Simulation summary

[DFT (LDA)] PtAl in P4/mmm, tetragonal: density of states within about 0.2 eV of the Fermi energy = 0.360 states/eV per atom, Fermi velocity averaged over the Fermi surface = 8.570 10⁵ m/s